r2SCAN shifted to the HSE06 gap predicts that O14 P2 Pb3 W1 Zn3 (space group P321, no. 150) has a long-wavelength index of refraction of 2.00, an ε∞ of 4.01, a n(589 nm) of 2.06, a birefringence Δn at long wavelengths of 0.020, an optical birefringence at 589 nm of 0.026 and an Abbe's number of 25.